First-principles data

According to r2SCAN+rVV10 on rescaled r2SCAN geometries, Cl trapped at a vacancy in V (space group Im-3m) (vacancies in equilibrium, under 1 bar of Cl2, if no compound forms) (remark: not checked against measurements; run without spin, though r2SCAN would give the crystal moments) has a log10 of the solubility in Cl atoms per host atom (100 °C) of -14.2, a log10 of the solubility in Cl atoms per host atom (400 °C) of -9.3 and a log10 of the solubility in Cl atoms per host atom (800 °C) of -6.9. At the HSE06-D3(BJ)//r2SCAN+rVV10 level, the ligand transfer F* + SiI4 → I* + SiFI3, which hands I to a top La atom (originally bonded to 9 F) on LaF3(0001) slab (1.33 nm² cell) (remark: not checked against measurements) shows an adsorption energy before reaction (negative if bound) of -1.09 eV. At the DD-PBE0 on HSE06 geometries level, a hafnium–lanthanum defect pair (Hf(Al)–La(Al)) in alpha-Al2O3 (space group R-3c) (charge +2, spin 1/2, about C1 symmetry, nucleus: O with 4 Al at 1.88 to 2.23 Å and 1 O at 2.08 Å, with the most spin) shows an isotropic ¹⁷O hyperfine coupling a of -66.2 MHz, an axial ¹⁷O hyperfine coupling b (A∥ = a + 2b) of -90.8 MHz, a quadrupole coupling eQVzz/h of ¹⁷O of -9.14 MHz and a net spin on the atom (in its Voronoi cell) of 0.550 electrons. At the r2SCAN meta-GGA level, an O atom (bonded to 3 Ga at 1.82 to 1.98 Å) (the higher in coupling of 2 such) in amorphous Ga2O3 (a-Ga2O3) (defect-free, quenched sample 5) (remark: such values missed their lab check; a learned potential made the glass; the sign means little, as η is near 1) shows a quadrupole coupling C_Q of ¹⁷O of 5.20 MHz and a field-gradient asymmetry η of 0.90. At the HISS level, carbon incorporated on the oxygen sublattice (C(O)) in A-La2O3 (net spin 0 μB at charge +6 and 1 μB at charge +5, in a metastable form at charge +6) (remark: one charge is never the lowest (negative U); an unsure charge correction) shows a mass-weighted displacement ΔQ between the charge states (+6/+5) of 3.14 amu^½ Å and a largest displacement of an atom between the charge states (+6/+5) of 0.38 Å. According to rev-vdW-DF2, β-H elimination from adsorbed CpRu(CO)2(C2H5) to CpRu(CO)2(C2H4)* + H* on Ru(10-15) precovered with 8.9 CO/nm² (1.69 nm² cell) has a C-H distance in the transition state (breaking bond) of 1.61 Å, a magnitude of the transition state's imaginary frequency (rigid slab) of 916 cm-1, a net Bader charge on the adsorbate in the transition state of -0.63 e and a zero-point correction to the forward barrier of -0.20 eV. According to HSE06 hybrid DFT, B on C's site next to Sc on Si's site in 4H-SiC (space group P63mc) (4H polytype, charge -1, spin 1/2, on the hexagonal site of C and the quasi-cubic site of Si, about Cs symmetry, nucleus: Si with 3 C at 1.88 to 1.89 Å and 1 B at 1.90 Å, 1.9 Å from the atom with the most spin, mean of 2 alike) (remark: the isotropic part lacks core polarization) has an isotropic ²⁹Si hyperfine coupling a of 29.1 MHz and an axial ²⁹Si hyperfine coupling b (A∥ = a + 2b) of 1.00 MHz. At the HSE06 hybrid DFT level, vacant N site near the boundary between Al2SiO5 and GaN(0001) (1.5 Å into the GaN from interface 1, the Ga face, (0001), of GaN against Al2SiO5, at a site bonded to 4 Ga) (remark: one site in one model; one charge is only metastable; a charge may be bound only by the small cell; this method missed its lab check) shows a transition level above valence band of amorphous Al2SiO5 (-2/-3) of 5.19 eV and a transition level below conduction band of amorphous Al2SiO5 (-2/-3) of 0.52 eV. At the harmonic transition-state theory on r2SCAN+rVV10//rev-vdW-DF2 level, the reaction Ta((CH3)3CN)(HN(CH3)2)(NH2)* → Ta((CH3)3CN)(NH2)* + HN(CH3)2* on N-terminated ε-TaN(10-11) (remark: the same calculation in rev-vdW-DF2 missed its lab check on barriers; the saddle is mainly another motion than the bond's breaking) shows a log10 of the forward rate constant in s⁻¹ (200 °C) of -1.1, a log10 of the forward rate constant in s⁻¹ (300 °C) of 1.6, a log10 of the forward rate constant in s⁻¹ (400 °C) of 3.4 and a log10 of the backward rate constant in s⁻¹ (300 °C, per site at unit coverages) of -2.9. According to RPBE on rescaled rev-vdW-DF2 geometries, out-diffusion of B toward the ferromagnetic Ni(111) surface (2.1 B atoms/nm², from its most stable site up to 2.15 Å deep to that on the surface) (remark: not checked against measurements) has an overall barrier (without zero-point energy) of 1.45 eV. According to r2SCAN meta-GGA, a Ga atom (bonded to 5 O; to 4 O without the defect; 3.85 Å from the defect) at an O vacancy holding two H (charge 0; as two H on metals; the missing O was bonded to 2 Ga; nearest metals Ga at 1.7 Å, Ga at 1.9 Å, Ga at 2.6 Å, In at 3.4 Å and In at 3.5 Å) in amorphous In-Ga-O with In:Ga = 1:2 (remark: not checked against measurements; a learned potential made the glass; includes a lasting rearrangement of the glass; with the core hole its sign may differ) has an initial-state Ga 1s binding-energy shift (relative to its element's mean in the defect-free film) of -0.53 eV and an initial-state Ga 1s binding-energy shift (relative to the same atom without the defect) of -0.34 eV. According to HSE06 hybrid DFT, As on Ge's site next to a vacancy of Ge in diamond-cubic Ge (space group Fd-3m) (at the measured lattice, charge -2, spin 1/2, about Cs symmetry, nucleus: As with 3 Ge at 2.47 to 2.48 Å, part of the defect, 3.52 Å from the atom with the most spin) (remark: probably depends on the cell's size; sensitive to the k-mesh; the isotropic part lacks core polarization; in a test radical the isotropic part was over 25% off the all-electron value) has a principal ⁷⁵As hyperfine value (smallest in size) of -10.3 MHz, a principal ⁷⁵As hyperfine value (middle in size) of -11.4 MHz and a principal ⁷⁵As hyperfine value (largest in size) of -11.8 MHz. According to PBE0-D3(BJ) on r2SCAN+rVV10 geometries, the reaction As-Se + H2 → As-H + H-Se of one molecule with one As-Se bond in amorphous As2Se3 (at one 2.45 Å bond picked as typical, with the attacked As bonded to 3 Se, and the leaving Se to 2 As at an angle of 85° to the bond) (remark: a learned potential made the glass) has a theoretical gap of the cell at Γ (before the molecule comes) of 2.62 eV, a theoretical gap of the cell at Γ (with the molecule beside it, before it reacts) of 2.63 eV, a theoretical gap of the cell at Γ (at the transition state) of 2.21 eV and a theoretical gap of the cell at Γ (in the product) of 2.57 eV. At the ωB97X-D3(BJ) level, the reactant complex of the gas-phase ligand exchange TiH3Br + SiH4 → TiH4 + SiH3Br (singlet) shows an entropy at 298 K and 1 bar relative to the separated reactants of -130.7 J/(mol K), a Ti-Si distance (additional bond between the two reactants) of 2.51 Å, a Ti-Si Mayer bond order (additional bond between the two reactants) of 0.56, a Ti-H distance (additional bond between the two reactants) of 1.99 Å, a Ti-H Mayer bond order (additional bond between the two reactants) of 0.25 and a H-Si distance (additional bond between the two reactants) of 1.91 Å. According to r2SCAN ΔSCF on r2SCAN+rVV10 geometries, a C atom (in C7H18NSi, which has no bond to the surface; bonded to 3 H and Si; C-Si 1.85 Å; one of 2 alike) of reacted trimethyl(pyrrolidino)silane (turned into C7H18NSi (with H from the slab, with no bond to the surface)) on hydroxylated (001) surface of anatase TiO2 with 4.7 terminal OH groups per nm² (coverage 0.78 per nm²) (remark: its lab check passed, but had no case like this; the real surface's full reconstruction is left out; other products may be lower) has a core-level C 1s binding energy (from the vacuum level of the adsorbate-free surface, calibrated to one measured line) of 290.35 eV. According to LAK on r2SCAN geometries, InAlP2 (P-4m2) doped with carbon to 6.8×10²⁰ cm⁻³ (6.25% of the aluminum sites) (ordered alloy, periodic array of neutral dopants, at the undoped r2SCAN lattice, site symmetry m, no spin-orbit coupling) (remark: not checked against measurements; another form is close in energy, and other methods may prefer it) has a dopant scattering potential for electrons (rms matrix element times cell volume, between states 1.11 Å⁻¹ apart and 0.14 eV from the band edge) of 73 eV Å³. According to rev-vdW-DF2//r2SCAN+rVV10, N adsorbed on clean W(110), coverage 14.2 nm⁻² (0.85 nm² cell) (remark: a rebuilt layer, which a real surface needn't reach; r2SCAN+rVV10 missed its lab check on level shifts) has a work function of 5.04 eV and a change in work function from the unmodified surface of 0.04 eV. According to DFT (PBEsol), the band of the antisymmetric N-H stretch of weakly hydrogen-bonded NH2 bonded to Ga (4 modes per cell) at the reacting site before the step N-H* + HfCl4 → N-HfCl3* + HCl on GaN(10-10) with all Ga on-top sites singly occupied by NH2 and all N on-top sites by H (1.0 nm² cell) (remark: not checked against measurements) has an infrared intensity (per cell, field normal to the surface) of 0.8 km/mol. According to r2SCAN meta-GGA, Ti substituting for Ni at the (011) twin boundary in MnP-type NiSi (3.01 solute atoms per nm²) has a shortest Ti-Si distance of 2.46 Å, a shortest Ti-Ni distance of 2.52 Å, a Bader charge of the Ti solute of 1.31 e and an expansion normal to the boundary, relative to the clean one of 0.18 Å. At the r2SCAN-D4/SMD//B3LYP-D4 level, the oxidative reaction of H2O2 with the Si–H bond of the silicon model cluster SiH(SiH3)F–H in aqueous medium (3 further explicit waters, etchant at 1 mol/L, multistep oxidation) (remark: this method missed its lab check) shows a Gibbs energy barrier at 25 °C (largest rise from the reactants or any minimum reached first) of 51.3 kJ/mol and a log10 of the Eyring rate per bond in s⁻¹ (25 °C, 1 mol/L of etchant) of 3.8. According to r2SCAN on HSE06 geometries, a titanium–lithium defect pair (Ti(Hf)–Li(i)) in monoclinic HfO2 (charge 0, spin 1/2, about C1 symmetry, nucleus: O with 1 Ti at 2.02 Å and 2 Hf at 2.03 Å, 2.02 Å from the atom with the most spin) has a quadrupole coupling eQVzz/h of ¹⁷O of 0.77 MHz and a net spin on the atom (in its Voronoi cell) of 0.014 electrons. According to a collision-limit estimate on r2SCAN-D4//PBE0-D3(BJ), the gas-phase reaction HfBr(OMe)3 → Hf(OMe)3 + Br (remark: not checked against measurements) has a log10 of an upper bound on the high-pressure rate constant in s⁻¹ (200 °C) of -31.9, a log10 of an upper bound on the high-pressure rate constant in s⁻¹ (300 °C) of -23.2 and a log10 of an upper bound on the high-pressure rate constant in s⁻¹ (400 °C) of -17.1. According to ωB97M-V/C-PCM//B3LYP-D4, H3O⁺-assisted aqueous-phase cleavage of the Si-O bond at Si(OH)2-O in the ring Si(OH)2O(SiH2O)3 by H3PO4, standing for SiO2 (3 further explicit waters, etchant at 1 mol/L, its parts already together, associative path) (remark: this method missed its lab check; the change with temperature is unreliable) has a log10 of the Eyring rate per bond in s⁻¹ (80 °C, 1 mol/L of preassociated etchant) of -0.3 and a log10 of the Eyring rate per bond in s⁻¹ (160 °C, 1 mol/L of preassociated etchant) of 0.0. According to HSE06 on r2SCAN geometries, a Ga atom (bonded to 4 O; to 5 O without the defect; 3.92 Å from the defect) at interstitial H (charge -1; as a hydroxyl; nearest metals Zn at 2.4 Å, Ga at 2.4 Å, Ga at 2.4 Å, Ga at 2.5 Å and Ga at 2.7 Å) in amorphous In-Ga-Zn oxide (In:Ga:Zn = 1:4:1) (remark: such values missed their lab check; a learned potential made the glass; metals trap two of the electrons, and in HSE06 such forms are almost never as stable as charge +1; includes a lasting rearrangement of the glass; the sign means little, as η is near 1) has a quadrupole coupling C_Q of ⁷¹Ga of 22.8 MHz. At the r2SCAN meta-GGA level, oxygen vacancy (V_O) in the vicinity of the Si4O5N2/Si(001) interface (1.3 Å into the Si from interface 2, total charge +1, reaction: Si-H-Si → Si-Si + H on a nearby anion) (remark: one path at one site in one model; the products have a lower arrangement; not checked against measurements) shows a reverse barrier of 0.71 eV and a reaction energy (final less initial state) of 0.69 eV. According to HSE06 ΔSCF on r2SCAN geometries, a vacancy of Ge next to interstitial H in α-quartz GeO2 (space group P3121) (charge -3, atom: O with 1 Ge at 1.69 Å, 1.5 Å from the defect) (remark: such values missed their lab check; an unsure alignment) has a core-level O 1s binding-energy shift (relative to the perfect crystal) of -3.99 eV. At the RPBE//r2SCAN+rVV10 level, the removal of one surface atom as Ag(g) on Br adsorbed on clean Ag(111), coverage 4.6 nm⁻² (0.86 nm² cell) (remark: not checked against measurements; an upper bound) shows a removal energy (at the easiest site found, with any ligands taken from the surface) of 2.20 eV. According to r2SCAN ΔSCF on r2SCAN+rVV10 geometries, a surface Zr atom (bonded to 6 O, and to O of the adsorbate; 1.7 Å below the adsorbate-free surface's top heavy atom) beside intact adsorbed acetone on hydroxylated (-111) surface of monoclinic ZrO2 with 4.5 bridging OH groups per nm² (coverage 0.75 per nm²) (remark: its lab check passed, but had no case like this; its calibration, in a metal, may not carry over; a bond of the surface opens; less sure for a transition metal in a compound) has a core-level Zr 3d5/2 binding energy (from the vacuum level of the adsorbate-free surface, calibrated to one measured line) of 185.98 eV. At the r2SCAN+rVV10 level, the reaction Si-O + H2 → Si-H + H-O of one molecule with one Si-O bond in non-crystalline Zn2SiO4 (at one 1.61 Å bond picked as typical, with the attacked Si bonded to 4 O, and the leaving O to 1 Si and 2 Zn at angles of 118° and 148° to the bond) (remark: a learned potential made the glass; other bonds change too; reducing the cations instead may be far more favourable; the highest of 2 saddles; rough, as the saddle's unstable mode wasn't resolved; the attacked bond doesn't fully break; a higher saddle may lie on the way) shows a zero-point correction to the transition-state energy (relative to the free gas and the empty glass) of 0.21 eV. At the r2SCAN meta-GGA level, interstitial C in C (space group Fd-3m) (charge -2, Cs symmetry, local vibrational mode: the 3rd highest of 3 found about its light atoms) (remark: the structure may be metastable in r2SCAN) shows an isotope shift of the harmonic wavenumber (¹³C in place of ¹²C at the defect's C) of -22.2 cm-1. At the rev-vdW-DF2 level, atomic I adsorbed on Si-terminated Mo3Si(110) precovered with 3.7 PF3 per nm² (1.35 nm² cell) shows a shortest bond from adsorbate I to surface Si of 2.76 Å and a shortest bond from adsorbate I to surface Mo of 2.91 Å. At the HSE06 hybrid DFT level, a regular Si-N bond near the interface of nitrided SiO2 on Si0.75Ge0.25(110) strained to Si (0.2 Å into the amorphous SiO2 from interface 1, total charge 0, reaction: Si-N + H2 → Si-H + H-N) (remark: one path at one site in one model; may include a change elsewhere in the stack; not checked against measurements) shows an energy of the initial state relative to the neutral site alone and H2 in the gas of 1.13 eV, an energy of the transition state relative to the neutral site alone and H2 in the gas of 2.20 eV and an energy of the final state relative to the neutral site alone and H2 in the gas of 0.29 eV.